compound & symmetry & theory & result \\
\hline
CeBiOS$_{2}$ & P4/nmm & r²SCAN+rVV10 & electrons per atom (filled shells, Ce 5d) 1.3; band centre from the Fermi level (filled shells, Ce 5d) -4.58 eV; electrons per atom (filled shells, Ce 4f) 1.1; band centre from the Fermi level (filled shells, Ce 4f) -0.80 eV; electrons per atom (filled shells, Bi 6s) 1.9; band centre from the Fermi level (filled shells, Bi 6s) -11.43 eV \\
LaAg$_{4}$Zn & F$\bar{4}$3m & r2SCAN & electrons per atom (filled shells, La 5d) 2.6; band centre from the Fermi level (filled shells, La 5d) -2.43 eV; electrons per atom (filled shells, La 4f) 0.2; band centre from the Fermi level (filled shells, La 4f) -1.88 eV; electrons per atom (filled shells, Ag 4d) 9.8; band centre from the Fermi level (filled shells, Ag 4d) -5.04 eV \\
Mo$_{3}$Te$_{4}$Se$_{2}$ & P3m1 & r²SCAN+rVV10 & electrons per atom (filled shells, Se 4p) 4.2; band centre from the valence band top (filled shells, Se 4p) -3.68 eV \\
Y$_{2}$Cu$_{2}$In$_{3}$ & C2/m & r2SCAN & electrons per atom (filled shells, In 5p) 2.4; band centre from the Fermi level (filled shells, In 5p) -2.89 eV \\
La3AgSiTe7 & P63 & r²SCAN+rVV10 & electrons per atom (filled shells, Ag 4d) 9.8; band centre from the valence band top (filled shells, Ag 4d) -4.19 eV; electrons per atom (filled shells, La 5d) 1.9; electrons per atom (filled shells, La 4f) 0.2; band centre from the valence band top (filled shells, La 4f) -1.27 eV; electrons per atom (filled shells, Si 3p) 2.5 \\
LiGa$_{4}$AlTe$_{8}$ & P$\bar{4}$2m & r²SCAN+rVV10 & electrons per atom (filled shells, Te 5p) 4.3; band centre from the valence band top (filled shells, Te 5p) -2.55 eV \\
PdS$_{2}$Cl$_{6}$ & P$\bar{1}$ & r²SCAN+rVV10 & electrons per atom (filled shells, Pd 4d) 8.8; band centre from the valence band top (filled shells, Pd 4d) -2.08 eV; electrons per atom (filled shells, S 3p) 3.6; electrons per atom (filled shells, Cl 3p) 5.2; band centre from the valence band top (filled shells, Cl 3p) -2.95 eV \\
Ag$_{6}$InAl$_{2}$ & C2/c & r2SCAN & electrons per atom (filled shells, Al 3p) 2.5; band centre from the Fermi level (filled shells, Al 3p) -3.80 eV \\
ZrNbFe$_{4}$ & F$\bar{4}$3m & r2SCAN & electrons per atom (filled shells, Zr 4d) 3.2; band centre from the Fermi level (filled shells, Zr 4d) -2.49 eV; electrons per atom (filled shells, Nb 4d) 4.3; band centre from the Fermi level (filled shells, Nb 4d) -2.50 eV; electrons per atom (filled shells, Fe 3d) 6.7; band centre from the Fermi level (filled shells, Fe 3d) -2.68 eV \\
LaYPd$_{5}$Ga$_{2}$ & P4/mmm & r2SCAN & electrons per atom (filled shells, Pd 4d) 9.3; band centre from the Fermi level (filled shells, Pd 4d) -3.20 eV; electrons per atom (filled shells, Ga 4s) 1.1; band centre from the Fermi level (filled shells, Ga 4s) -7.27 eV; electrons per atom (filled shells, Ga 4p) 2.4; band centre from the Fermi level (filled shells, Ga 4p) -2.99 eV \\
double perovskite Ca$_{2}$AlTaO$_{6}$ & - & r2SCAN & electrons per atom (filled shells, Al 3p) 0.7; band centre from the valence band top (filled shells, Al 3p) -3.76 eV; electrons per atom (filled shells, Ta 5d) 2.4; band centre from the valence band top (filled shells, Ta 5d) -3.50 eV; electrons per atom (filled shells, O 2p) 5.1; band centre from the valence band top (filled shells, O 2p) -1.99 eV \\
Na$_{2}$Ca$_{3}$PuS$_{6}$ & C2/m & r2SCAN & electrons per atom (filled shells, Pu 6d) 2.4; electrons per atom (filled shells, Pu 5f) 5.0; band centre from the valence band top (filled shells, Pu 5f) -1.38 eV; electrons per atom (filled shells, S 3p) 5.1; band centre from the valence band top (filled shells, S 3p) -1.69 eV \\
C30H28N2O14Zn3 & P-1 & r²SCAN+rVV10 & electrons per atom (filled shells, N 2p) 3.0; band centre from the valence band top (filled shells, N 2p) -6.38 eV; electrons per atom (filled shells, H 1s) 0.6; band centre from the valence band top (filled shells, H 1s) -6.00 eV; electrons per atom (filled shells, Zn 3d) 10; band centre from the valence band top (filled shells, Zn 3d) -4.60 eV \\
Ti4Zn3Sn & Pmma & r2SCAN & electrons per atom (filled shells, Sn 5p) 3.5; band centre from the Fermi level (filled shells, Sn 5p) -3.54 eV \\
La2Pt3Sb & Fmmm & r2SCAN & electrons per atom (filled shells, Sb 5s) 1.5; band centre from the Fermi level (filled shells, Sb 5s) -9.89 eV; electrons per atom (filled shells, Sb 5p) 3.5; band centre from the Fermi level (filled shells, Sb 5p) -3.27 eV \\
Zr$_{2}$CoGa$_{3}$ & P6$_{3}$/mmc & r2SCAN & electrons per atom (filled shells, Ga 4p) 2.4; band centre from the Fermi level (filled shells, Ga 4p) -3.52 eV \\
CuAmW2O8 & P-1 & r2SCAN & electrons per atom (filled shells, Cu 3d) 9.7; band centre from the valence band top (filled shells, Cu 3d) -0.89 eV; electrons per atom (filled shells, Am 6d) 1.1; band centre from the valence band top (filled shells, Am 6d) -5.46 eV; electrons per atom (filled shells, Am 5f) 6.2; band centre from the valence band top (filled shells, Am 5f) -1.04 eV \\
Tl$_{2}$CuCdF$_{6}$ & I4/mmm & r²SCAN+U & electrons per atom (filled shells, Tl 6s) 1.9; band centre from the valence band top (filled shells, Tl 6s) -2.13 eV; electrons per atom (filled shells, Tl 6p) 0.5; band centre from the valence band top (filled shells, Tl 6p) -3.08 eV; electrons per atom (filled shells, Cu 3d) 9.1; band centre from the valence band top (filled shells, Cu 3d) -3.02 eV \\
Pb$_{3}$AtBr$_{5}$ & C2/m & r²SCAN+rVV10 & electrons per atom (filled shells, Pb 6s) 2.0; band centre from the valence band top (filled shells, Pb 6s) -6.93 eV; electrons per atom (filled shells, Pb 6p) 1.4; electrons per atom (filled shells, At 6p) 5.2; band centre from the valence band top (filled shells, At 6p) -1.10 eV; electrons per atom (filled shells, Br 4p) 5.4 \\
C$_{4}$H$_{4}$O$_{2}$ & P$\bar{1}$ & r²SCAN+rVV10 & electrons per atom (filled shells, C 2p) 2.6; band centre from the valence band top (filled shells, C 2p) -3.82 eV; electrons per atom (filled shells, H 1s) 0.6; band centre from the valence band top (filled shells, H 1s) -4.80 eV; electrons per atom (filled shells, O 2p) 4.6; band centre from the valence band top (filled shells, O 2p) -3.63 eV \\
Pd3GaSn2 & Cmcm & r2SCAN & electrons per atom (filled shells, Sn 5s) 1.5; band centre from the Fermi level (filled shells, Sn 5s) -7.34 eV; electrons per atom (filled shells, Sn 5p) 2.4; band centre from the Fermi level (filled shells, Sn 5p) -3.20 eV \\
C12H9N3O2S & P-1 & r²SCAN+rVV10 & electrons per atom (filled shells, N 2p) 3.4; band centre from the valence band top (filled shells, N 2p) -5.44 eV; electrons per atom (filled shells, S 3p) 4.3; band centre from the valence band top (filled shells, S 3p) -1.67 eV \\
V$_{2}$O$_{2}$(CN$_{2}$) & P$\bar{3}$m1 & r2SCAN & electrons per atom (filled shells, V 3d) 3.2; band centre from the valence band top (filled shells, V 3d) -2.61 eV; electrons per atom (filled shells, C 2p) 1.9; band centre from the valence band top (filled shells, C 2p) -6.81 eV; electrons per atom (filled shells, O 2p) 4.9; band centre from the valence band top (filled shells, O 2p) -5.24 eV \\
UO$_{2}$(C$_{2}$O$_{4}$)·3H$_{2}$O & P2$_{1}$/c & r²SCAN+rVV10 & electrons per atom (filled shells, C 2p) 1.8; band centre from the valence band top (filled shells, C 2p) -6.28 eV; electrons per atom (filled shells, O 2p) 4.7; band centre from the valence band top (filled shells, O 2p) -3.09 eV \\